Simulation summary

## D03 Fe₃Ge, Cu(Fe) (next to 8 Fe), 16.7% Cu
DFT-LDA results
density of states within about 0.4 eV of the Fermi energy: 1.093 states/eV per atom
spin polarization ratio near the Fermi energy: -19.72 %
net magnetic moment of the simulation cell (spin only): 7.143 μB
largest on-site spin moment: 2.423 μB

## NiTi (I4/mmm, #139)
r²SCAN results
formation enthalpy: -0.36 eV per atom
expt.: NiTi (B2, Pm-3m): formation enthalpy = -67 kJ/mol, or -0.347 eV/atom

## Ag2Cu7Al3 (Imm2), (010) surface, 16.6 Å film
HISS results
remark: doubtful: it includes the strain energy of another functional's geometry
specific surface energy: 1.62 J m⁻²

## Ta2Mo4BC3 (Amm2)
rSCAN results
density of states within about 0.4 eV of the Fermi energy: 0.515 states/eV per atom

## Cu2MnSiS4 (I-42m), (100) surface, 7.9 Å film
GGA-PBEsol results
net spin moment: 0.54 Bohr magnetons per atom

## TaV₂SnS₈ (P2/m, #10)
r2SCAN+D3(BJ) results
density of states within about 0.4 eV of the Fermi energy: 0.364 states/eV per atom
spin polarization ratio near the Fermi energy: 81.54 %
largest on-site spin moment: 1.630 μB

## Ga₄Se₃Te₃ (Cm, #8), (0 1 0) slab, 8.1 Å film
WC results
valence band maximum below the vacuum level: 5.24 eV

## Ti₂RuRhCo₂Al₂ (P4̄m2, #115)
r²SCAN results
density of states within about 0.4 eV of the Fermi energy: 0.276 states/eV per atom
spin polarization ratio near the Fermi energy: 90.16 %
largest on-site spin moment: 0.885 μB

## Fe4Al3Ge (P4/mmm), Zn substituting for Al (site 2 of 2), 1 in 12
r²SCAN results
remark: doubtful: the cells may be in different spin or electronic states, so their differences needn't come from the stated change
density of states within about 0.4 eV of the Fermi energy: 0.809 states/eV per atom
spin polarization ratio near the Fermi energy: -7.32 %
net magnetic moment of the simulation cell (spin only): 8.176 μB
largest on-site spin moment: 2.511 μB

## TiNb₂V₂B₆ (Cmmm, #65), Zr(Nb), 1 in 8
DFT-LDA results
density of states within about 0.4 eV of the Fermi energy: 0.257 states/eV per atom

## L12 titanium trialuminide (Pm3̄m, #221), Ni(Ti), 25% Ni
rMS-RPBEl results
density of states within about 0.4 eV of the Fermi energy: 0.417 states/eV per atom

## TaW₄Ir₅ (P4/mmm, #123), neutral V(Ta), 40-atom cell, from the pure elements
GGA-PBEsol results
remark: doubtful
defect formation enthalpy ΔHf: 3.19 eV

## ZnCd₃Hg₆S₂Te₈ (Cm, #8)
HSE results
computed electronic band gap: 0.17 eV

## Ag₂Al (P2₁/m, #11)
HSE results
remark: doubtful: it includes the strain energy of another functional's geometry
formation enthalpy: -0.07 eV per atom

## Sr₂Sn₂Bi, (110)-oriented film, about 9 Å thick (on the ordered crystal's own axes), with In for the outermost Sn
GGA-PBEsol results
average distance from each atom to its closest neighbor: 3.153 Å
height difference Δz between the highest and lowest atoms: 7.124 Å
distance from a substituted site to the nearest host atom in the film: 3.034 Å

## TaMo2BC (Pmc21)
PET-MAD-S 1.6 (machine-learned potential) results
remark: doubtful: the cell and its end members may not have kept one structure
enthalpy of mixing ΔH_mix from the P4/mbm end members TaMo₂B₂ and TaMo₂C₂: 53.08 meV atom⁻¹